DFT results

formula  symmetry  functional  result
CeCoSb2  P4/nmm  mBEEF  DOS near E_F (about ±0.2 eV) 1.227 states/eV per atom; DOS spin polarization near E_F 47.10 %; largest local spin magnetic moment μ_spin 1.203 Bohr magnetons
Sc3AlSe3S3  R3  HSE06  atomic volume 21.7 Å³ per atom
Pb8Te3SeH8  C2/m  PBEsol  DOS near E_F (about ±0.4 eV) 0.170 states/eV per atom
Cr2NiB2  Immm  HSE06  calculated band gap 0.00 eV
Mg5VO6  C2/m  LAK  largest local spin magnetic moment μ_spin 2.627 Bohr magnetons
CaCuAs  P63/mmc  rMS-RPBEl  atomic volume 20.5 Å³ per atom
Sc4Ir3Pd  Cmmm  rSCAN  DOS near E_F (about ±0.2 eV) 0.334 states/eV per atom
LaAu2Li2  I4/mmm  AM05  atomic volume 20.5 Å³ per atom